Simulation summary

Crystal & Case & Method & Remark & Result \\
\hline
the reaction cyclo[C(CHCH2)CHCHCHCH]* → cyclo[C(CHCH)CHCHCHCH]* + H* on Rh(100) & - & rev-vdW-DF2 & not checked against measurements & reaction energy E$_{rxn}$, non-interacting separate adsorbates 0.02 eV \\
amorphous LaAlO3 & reaction La-O + H2 → La-H + H-O of one molecule with one La-O bond, at one 2.68 Å bond picked as typical, with the attacked La bonded to 6 O, and the leaving O to 1 Al and 3 La at angles of 92°, 100° and 141° to the bond & PBE0-D3(BJ) on r²SCAN+rVV10 geometries & the same calculation in r2SCAN+rVV10 missed its lab check on reaction energies; a learned potential made the glass; other bonds change too; the search is unsure in glasses with a metal; the attacked bond doesn't fully break & ΔE$_{rxn}$ (vs. free molecule + empty glass, negative = favourable) 1.25 eV \\
decomposition of HfNF$_{3}$* into HfF$_{3}$* and N* over Hf/N-terminated HfN(100) & - & optB88-vdW//rev-vdW-DF2 & this method puts whole depositions too far uphill & reaction energy E$_{rxn}$, non-interacting separate adsorbates 2.59 eV \\
the reaction Al(Me-amd)I2* → AlI2* + Me-amd* on Al-terminated NiAl(100) & Me-amd: N,N'-dimethylacetamidinate & r²SCAN+rVV10//rev-vdW-DF2 & this method puts whole depositions too far uphill; a bond is so stretched that an adsorbate may be little more than its pieces; an adsorbate has partly split & reaction energy E$_{rxn}$, non-interacting separate adsorbates 0.29 eV \\
decomposition of adsorbed SiH$_{2}$Br$_{2}$ to adsorbed SiHBr$_{2}$ and adsorbed H on the silicon-terminated (10-11) face of hexagonal MoSi$_{2}$ & - & optB88-vdW//rev-vdW-DF2 & not checked against measurements; the surface itself rearranges; a bond is so stretched that an adsorbate may be little more than its pieces & reaction energy E$_{rxn}$, non-interacting separate adsorbates -0.92 eV \\
Si$_{2}$N$_{2}$O with an amorphous structure & reaction Si-N + HCl → Si-Cl + H-N of one molecule with one Si-N bond, attack on Si bonded to 4 N, cleaving one typical 1.72 Å bond to N that links 3 Si, at 118° and 128° to that bond & PBE0-D3(BJ) on r²SCAN+rVV10 geometries & the same calculation in r2SCAN+rVV10 missed its lab check on reaction energies; a learned potential made the glass; other bonds change too; the molecule splits at another bond first; the attacked bond doesn't fully break & ΔE$_{rxn}$ (vs. free molecule + empty glass, negative = favourable) 1.17 eV \\
H-covered Si(111) with one adatom bound to each topmost Si & etch step (*Si)2SiI2 → the surface without it + SiI2(g) (SiI2 leaving; once the site has reacted with 1 HI), cell area 1.15 nm² & r²SCAN+rVV10 & this method missed its lab check on desorption & ΔE$_{rxn}$ (to separated products) 2.90 eV \\
CH$_{3}$OH(ads) → CH$_{2}$OH(ads) + H(ads) on Mo(321) at a Cl precoverage of 7.2 nm⁻² & supercell area of 1.11 nm² & optB88-vdW//rev-vdW-DF2 & not checked against measurements & reaction energy E$_{rxn}$, non-interacting separate adsorbates 0.22 eV \\